InGaZnO<sub>4</sub> (amorphous), In atom (with a share of the trapped electrons; neighbours O at 2.10, 2.18 and 2.29 Å; nearest metal Ga at 2.64 Å; 1.36 Å from the defect) at an O vacancy (charge 0; the missing O was bonded to 1 In, 1 Ga and 1 Zn; nearest metals In at 1.4 Å, Ga at 1.6 Å, Zn at 2.3 Å, Zn at 2.8 Å and Zn at 3.0 Å) by LAK on r²SCAN geometries (remark: such values missed their lab check, which had only other elements; a learned potential made the glass) -> ¹¹⁵In quadrupole coupling C_Q (eQV_zz/h) 321 MHz, quadrupolar asymmetry 0.87